DFT results

MACE-MPA-0 (machine-learned potential) predicts that Sn3Hf3P5N3 (space group P-6) has a bulk modulus of 66 GPa. PBEsol gives ordered Sn0.75Si0.25O2 (space group R-3) a bulk modulus of 234 GPa. MACE-MPA-0 (machine-learned potential) gives TaSi4C5 (space group P3m1) a bulk modulus of 205 GPa. Measurements on CdTe (Fm-3m) find a bulk modulus of 68.7 GPa (6-coordinate, high-pressure phase). LDA predicts that rocksalt CdTe (space group Fm-3m) has a bulk modulus of 66 GPa. MACE-MPA-0 (machine-learned potential) gives Mg3CdZn2O6 (space group Cm) a bulk modulus of 110 GPa. PBE predicts that ordered InP0.6As0.4 (space group I-4m2) has a bulk modulus of 54 GPa. PBEsol gives Mg3SeTe2 (space group Imm2) a bulk modulus of 40 GPa. SevenNet-0 (machine-learned potential) predicts that W2MoN3 (space group Imm2) has a bulk modulus of 355 GPa. SevenNet-l3i5 (machine-learned potential) predicts that B2 RuTi has a bulk modulus of 241 GPa. WC predicts that AuAgSn3 (space group C2) has a bulk modulus of 56 GPa. PET-OMat-S (machine-learned potential) gives Al2PN (space group R3m) a bulk modulus of 110 GPa. Experiment gives MnS (alabandite, Fm-3m) a bulk modulus of 81 GPa (XRD under pressure). r2SCAN predicts that MnS (space group Cmc21) has a bulk modulus of 60 GPa. PBE+D3(BJ) gives In4Te2SeS (space group P3m1) a bulk modulus of 25 GPa. As measured, unstrained FeF2 (P42/mnm) has a bulk modulus of 100 GPa. PET-OMat-S (machine-learned potential) predicts that rutile FeF2 (space group P4_2/mnm) (on the lattice of MnF2) has a bulk modulus of 64 GPa. PBE gives InGaS3 (space group R-3) a bulk modulus of 76 GPa. MACE-MPA-0 (machine-learned potential) predicts that TiNbRu2 (space group Fm-3m) has a bulk modulus of 202 GPa.